DFT results

Bi2SSc2Se4Te (C2/m, No. 12) by B3LYP (remark: doubtful: it includes the strain energy of another functional's geometry) -> Bi4Se4TeS–Sc4Se4TeS mixing energy (C2/m endmembers as reference) 29.23 meV/atom